Simulation summary

Calculations on SiH$_2$I adsorbate on Ni/Si-terminated NiSi(111) with a preadsorbed Me-amd density of 1.9 nm⁻² (1.54 nm² cell, Me-amd: N,N'-dimethylacetamidinate) with rev-vdW-DF2 (remark: the layer rearranges into a higher form than its reference, and a lower one may exist; the search may have missed a lower arrangement of the layer) yield a net Bader charge on the adsorbate of -0.31 e, a work function change on adsorption of 0.34 eV and a highest harmonic wavenumber of the adsorbate of 2132 cm-1. Calculations on CCCC(C)O adsorbed on θ-CuAl$_2$(101) (Al/Cu-terminated) with rev-vdW-DF2 yield a net Bader charge on the adsorbate of -4.25 e, a work function change on adsorption (one adsorbate per 1.41 nm²) of 0.15 eV and a highest harmonic wavenumber of the adsorbate of 1755 cm-1. Calculations on N2H4 adsorbed on Ir(111) precovered with 1.9 hfac per nm² (1.61 nm² cell, hfac: hexafluoroacetylacetonate) with rev-vdW-DF2 yield a net Bader charge on the adsorbate of 0.46 e, a work function change on adsorption of -0.51 eV and a highest harmonic wavenumber of the adsorbate of 3365 cm-1. With rev-vdW-DF2, we obtain for oxygen adatom on fluorine-precovered rhodium (111) (9.9 × 10¹⁴ F atoms/cm²) (lateral cell area: 1.01 nm²) a net Bader charge on the adsorbate of -0.65 e, a work function change on adsorption of 0.03 eV and a highest harmonic wavenumber of the adsorbate of 513 cm-1.